Calculated properties

formula; symmetry; method; remark; result
Ti3Re4Si; Im-3m; r2SCAN meta-GGA; with most of the surface rearranged; "⟨γ⟩_Wulff 2.75 J/m²; percentage of total facet area from the dominant form in the equilibrium morphology 53 %; flatness of the equilibrium crystal shape 1; elongation of the equilibrium crystal shape 1; sphericity (Wulff construction) 0.98; formation energy E_f of 5 nm NPs -0.106 eV atom⁻¹"
tin selenide Sn5Se8; R-3m; r²SCAN+rVV10; -; "⟨γ⟩_Wulff 0.27 J/m²; percentage of total facet area from the dominant form in the equilibrium morphology 48 %; flatness of the equilibrium crystal shape 1.69; elongation of the equilibrium crystal shape 1; sphericity (Wulff construction) 0.85; formation energy E_f of 5 nm NPs -0.342 eV atom⁻¹"
barium palladium oxide BaPdO2; Pnma; r2SCAN meta-GGA; -; "⟨γ⟩_Wulff 0.72 J/m²; percentage of total facet area from the dominant form in the equilibrium morphology 36 %; flatness of the equilibrium crystal shape 1.18; elongation of the equilibrium crystal shape 1.84; sphericity (Wulff construction) 0.86; formation energy E_f of 5 nm NPs -1.706 eV atom⁻¹"
Sr7Pt4Ag2Sb6Cl2; R-3m; r²SCAN+rVV10; -; "⟨γ⟩_Wulff 0.42 J/m²; percentage of total facet area from the dominant form in the equilibrium morphology 68 %; flatness of the equilibrium crystal shape 3.93; elongation of the equilibrium crystal shape 1; sphericity (Wulff construction) 0.66; formation energy E_f of 5 nm NPs -1.117 eV atom⁻¹"
barium titanium oxide BaTi2O5; C2; r2SCAN meta-GGA; -; "⟨γ⟩_Wulff 0.90 J/m²; elongation of the equilibrium crystal shape 1.14; formation energy E_f of 5 nm NPs -3.292 eV atom⁻¹"
vanadium sulfide V17S32; P-3m1; r2SCAN meta-GGA; -; "⟨γ⟩_Wulff 0.26 J/m²; percentage of total facet area from the dominant form in the equilibrium morphology 47 %; flatness of the equilibrium crystal shape 2.12; elongation of the equilibrium crystal shape 1; sphericity (Wulff construction) 0.85; formation energy E_f of 5 nm NPs -1.020 eV atom⁻¹"
Ba-La compound BaLa11; P-3m1; r²SCAN+rVV10; -; "⟨γ⟩_Wulff 0.72 J/m²; percentage of total facet area from the dominant form in the equilibrium morphology 37 %; flatness of the equilibrium crystal shape 1.58; elongation of the equilibrium crystal shape 1; sphericity (Wulff construction) 0.88; formation energy E_f of 5 nm NPs 0.240 eV atom⁻¹"
KTi12Sn2Bi4Sb8; P6/mmm; r²SCAN+rVV10; -; "⟨γ⟩_Wulff 0.51 J/m²; percentage of total facet area from the dominant form in the equilibrium morphology 69 %; flatness of the equilibrium crystal shape 4.38; elongation of the equilibrium crystal shape 1; sphericity (Wulff construction) 0.66; formation energy E_f of 5 nm NPs -0.306 eV atom⁻¹"